{"formula": "Fe4Ni", "sg": "C2/m", "xc": "PBEsol", "average volume per atom [Å^3/atom]": 10.3}
{"formula": "Na3Ni2SbO6", "sg": "C2/m", "xc": "r2SCAN+U", "average volume per atom [Å^3/atom]": 10.8}
{"formula": "Zn2SnS4", "sg": "I-42m", "xc": "r2SCAN+rVV10", "average volume per atom [Å^3/atom]": 22.0}
{"formula": "AgCuF3", "sg": "P21/c", "xc": "r2SCAN+U+rVV10", "average volume per atom [Å^3/atom]": 12.2}